DFT results

hexagonal C(0001) on top of CuAl(11-2) by r2SCAN+rVV10 -> interface separation energy 0.407 J m⁻², shortest film–substrate distance 2.44 Å, ΔΦ (C relative to CuAl) -0.170 eV
In$_{3}$Rh$_{2}$Hf$_{3}$ [P-62m, hexagonal] by r2SCAN -> calculated band gap 0.00 eV
AgAlS$_{2}$(110) on top of ZnF$_{2}$(110) by r2SCAN+rVV10 with HSE06 band edges -> valence band offset ΔE$_{v}$ (positive if lower in ZnF$_{2}$) 3.94 eV, conduction band offset ΔE$_{c}$ (positive if lower in ZnF$_{2}$) 0.978 eV
amorphous Hf$_{x}$Si$_{1-x}$O$_{2}$ (x = 0.8) on top of GaN by r2SCAN with hybrid band edges (remark: a learned potential made the glass; this method failed a lab check: barrier for electrons) -> conduction band discontinuity (barrier for electrons) 2.25 eV